{"formula": "single H atom inserted into amorphous Ti47N33O20", "case": "in one cell, at the highest saddle of the easiest endless path, with nearby atoms Ti 1.74, N 2.31, O 2.32 Å away", "xc": "r²SCAN", "remark": "a learned potential made the glass; no mode is imaginary here, as the unstable one also moves the host", "ν_min of the three H modes (host fixed) [cm-1]": 264, "second-highest of the three vibrational frequencies of H in the frozen host [cm-1]": 928, "highest of the three local vibrational mode (LVM) frequencies of H in the frozen host [cm-1]": 1591}
{"formula": "H at the transition state for diffusion into the ferromagnetic Co(0001) surface", "case": "the most weakly bound atom of an adsorbed layer of 14.7 H atoms/nm² (7 per cell), with the others left on the surface, between its most stable site up to 2.15 Å deep and that 2.15 to 4.3 Å deep", "xc": "rev-vdW-DF2", "H vibrational frequency (lower of two transverse modes, frozen lattice) [cm-1]": 1506, "upper transverse-mode frequency of hydrogen in the rigid-lattice approximation [cm-1]": 1699}